Simulation summary

Q: What does r2SCAN+rVV10 give for CdSiN2 (100) (Pna21)?
A: The ionization potential is 5.26 eV.

Task: estimate the r2SCAN result for ZrNiSi2 (Cmcm).
Answer: density 5.89 g cm⁻³, energy relative to competing phases 9 meV atom⁻¹, cohesive energy of the solid 5.69 eV atom⁻¹ and total DOS at the Fermi energy 0.19 per eV per atom